Calculated properties

With PBEsol ΔSCF on r²SCAN+rVV10 geometries, we obtain for a surface Hf atom (bonded to 6 O, and to F of the adsorbate; 1.6 Å below the adsorbate-free surface's top heavy atom) beside reacted WF6 (split into F5H2NW (with NH2 from the slab, on Hf and O) and F (on Hf)) on aminated m-HfO₂(001) with 3.8 bridging NH₂/nm² and 3.8 bridging OH/nm² (coverage 0.95 per nm²) (remark: its lab check passed, but had no case like this; the surface is metastable, as it has a lower form; other products may be lower; less sure for a transition metal in a compound) a XPS chemical shift of Hf 4f7/2 from the substrate component of 0.40 eV.